First-principles data

Cr3TeSe8 (space group P-3m1) / r²SCAN+rVV10 / net magnetic moment μ 0.61 μB per atom
FeNiSe4 (space group P21/c), (001) surface, 11.5 Å film / GGA-PBEsol / net magnetic moment μ 0.00 μB per atom
TiCo2Al2 (space group R3m) / GGA-PBEsol / net magnetic moment μ 0.23 μB per atom
orthorhombic SmVO3, (001) surface, 5.4 Å film / PBEsol+SOC / net magnetic moment μ 1.39 μB per atom